Formula, Functional, Remark, Result
cubic NaBr(100) covered by cubic SrMg(100), r2SCAN+rVV10, -, shortest distance across 3.16 Å; interface dipole 0.821 eV
Fm-3m SrCl2(111) on R-3m GeSb2Te4(0001), r2SCAN+rVV10, -, work of separation 0.174 J/m²; shortest distance across 3.62 Å; interface dipole 0.109 eV
rhombohedral Bi2Se3(0001) covered by tetragonal Sr3SiO5(101), r2SCAN+rVV10, -, work of separation 0.730 J/m²; shortest distance across 2.05 Å; interface dipole -1.33 eV
VN on InAs(001), r2SCAN with HSE06 band edges, this method failed a lab check: a barrier's change between two contacts on one III–V crystal; this method failed a lab check: a barrier's change between two nitrides or other such compounds on Si or Ge, electron barrier -0.464 eV; hole barrier 0.713 eV